{"compound": "VSe", "space_group": "Cmcm", "system": "iron atom occupying a vanadium lattice site, 1 in 16", "method": "PET-OMat-S (machine-learned potential)", "remark": "doubtful", "substitutional energy [eV]": 0.91}
{"compound": "ZrTl₂Br₆", "space_group": "R3̄", "system": "cadmium atom occupying a thallium lattice site, 1 in 8", "method": "optB86b-vdW", "remark": "doubtful: it includes the strain energy of another functional's geometry", "substitutional energy [eV]": 1.51}
{"compound": "BaGe2As2", "space_group": "P42mc", "system": "Te substituting for As, 1 in 16", "method": "HSE06", "substitutional energy [eV]": 0.47}
{"compound": "Cr₃CN", "space_group": "Cmcm", "system": "phosphorus atom occupying a nitrogen lattice site, 1 in 6", "method": "LDA", "remark": "doubtful: it includes the strain energy of another functional's geometry", "substitutional energy [eV]": 3.69}